Calculated properties

Compound; Symmetry; Case; Method; Lattice constant a [Å]; Lattice constant b [Å]; Lattice constant c [Å]; Density [g/cm³]; Mean distance to the nearest neighbour [Å]; Shortest distance from F to its first shell of neighbours [Å]
ScSeF; C2/m; +1.5% biaxial strain in the (001) plane; HSE06+D3; 9.540; 3.794; 6.344; 4.359; 2.333; 2.182